| Compound | Case | Method | Remark | Result |
|---|---|---|---|---|
| H₃PO₄-assisted hydrolysis of the Si–O bond in Si(OH)₃-OTi(OH)₃ (titanium silicate cluster model) in aqueous solution | 3 further explicit waters, etchant at 1 mol/L, associative path | ωB97M-V/C-PCM//B3LYP-D4 | this method missed its lab check; the change with temperature is unreliable; the metal has fewer neighbors than in many solids, so may react far more easily than its film; the metal may hold too few waters; forms with a further bridge, which can be much lower, were left out | log10 of the reaction rate per bond in 1/s from the Eyring equation at 80 °C with 1 M etchant 1.4; log10 of the reaction rate per bond in 1/s from the Eyring equation at 160 °C with 1 M etchant 3.4 |
| ethylenediamine-assisted hydrolysis of the Si–C bond in the low-k organosilicate cluster model Si(OH)₂F–CH₃ in aqueous solution | 3 further explicit waters, etchant at 1 mol/L, associative path | PBE0-D3(BJ)/SMD//B3LYP-D4 | this method missed its lab check; the change with temperature is unreliable | log10 of the reaction rate per bond in 1/s from the Eyring equation at 80 °C with 1 M etchant -7.7 |